Calculated properties

## Mg9SrBa2 [R-3m]
DFT-r2SCAN results
barium 5p occupation number per atom: 6.0
occupied Ba 5p band centre relative to E_F: -14.06 eV

## ZnV4C2S [P-6m2]
DFT-r2SCAN results
sulfur 3p occupation number per atom: 4.5
occupied S 3p band centre relative to E_F: -6.10 eV

## MnK3BrF6 [P4/mbm]
r²SCAN+U results
fluorine 2p occupation number per atom: 5.6
mean energy of the filled fluorine 2p states measured from the valence band edge: -2.92 eV

## CePt2In2 [P21/m]
DFT-r2SCAN results
indium 5s occupation number per atom: 1.1
occupied In 5s band centre relative to E_F: -6.05 eV
indium 5p occupation number per atom: 2.0
occupied In 5p band centre relative to E_F: -3.27 eV

## PdNiSc3 [P21/m]
DFT-r2SCAN results
scandium 3d occupation number per atom: 1.8
occupied Sc 3d band centre relative to E_F: -1.76 eV
nickel 3d occupation number per atom: 8.9
occupied Ni 3d band centre relative to E_F: -2.28 eV
palladium 4d occupation number per atom: 9.3
occupied Pd 4d band centre relative to E_F: -3.67 eV

## Ti4ZrTe8 [R-3m]
r²SCAN+rVV10 results
tellurium 5p occupation number per atom: 4.5
occupied Te 5p band centre relative to E_F: -3.29 eV

## Ni2GdGeSi [I4mm]
DFT-r2SCAN results
gadolinium 5d occupation number per atom: 2.3
occupied Gd 5d band centre relative to E_F: -2.88 eV
gadolinium 4f occupation number per atom: 7.0
occupied Gd 4f band centre relative to E_F: -5.07 eV
nickel 3d occupation number per atom: 8.9
occupied Ni 3d band centre relative to E_F: -2.20 eV

## Zn3Cu2Ti3 [Immm]
DFT-r2SCAN results
titanium 3d occupation number per atom: 3.2
occupied Ti 3d band centre relative to E_F: -1.57 eV
copper 3d occupation number per atom: 9.7
occupied Cu 3d band centre relative to E_F: -3.44 eV
zinc 3d occupation number per atom: 9.9
occupied Zn 3d band centre relative to E_F: -7.28 eV

## PdRh3Te6 [R3]
DFT-r2SCAN results
tellurium 5p occupation number per atom: 4.1
occupied Te 5p band centre relative to E_F: -3.68 eV

## ScMg2Se3 [C2/m]
DFT-r2SCAN results
scandium 3d occupation number per atom: 1.9
occupied Sc 3d band centre relative to E_F: -3.17 eV
selenium 4p occupation number per atom: 5.2
occupied Se 4p band centre relative to E_F: -4.99 eV

## AgSm3SiS7 [P63]
DFT-r2SCAN results
silver 4d occupation number per atom: 9.7
mean energy of the filled silver 4d states measured from the valence band edge: -3.86 eV
samarium 5d occupation number per atom: 1.8
silicon 3p occupation number per atom: 2.2
sulfur 3p occupation number per atom: 4.7
mean energy of the filled sulfur 3p states measured from the valence band edge: -2.39 eV

## Ba2Zn2In [Immm]
DFT-r2SCAN results
indium 5p occupation number per atom: 3.7
occupied In 5p band centre relative to E_F: -1.85 eV

## Zr6Ga2Al [P-62m]
DFT-r2SCAN results
aluminum 3p occupation number per atom: 2.4
occupied Al 3p band centre relative to E_F: -1.69 eV

## Pd2NdGe2 [I4/mmm]
DFT-r2SCAN results
germanium 4p occupation number per atom: 2.9
occupied Ge 4p band centre relative to E_F: -3.28 eV

## SnH3F9 [Cc]
r²SCAN+rVV10 results
fluorine 2p occupation number per atom: 5.4
mean energy of the filled fluorine 2p states measured from the valence band edge: -2.36 eV

## Ba3Zn3Si2 [Cmcm]
DFT-r2SCAN results
barium 5p occupation number per atom: 6.0
occupied Ba 5p band centre relative to E_F: -13.86 eV
zinc 3d occupation number per atom: 10
occupied Zn 3d band centre relative to E_F: -7.29 eV
silicon 3p occupation number per atom: 4.2
occupied Si 3p band centre relative to E_F: -1.80 eV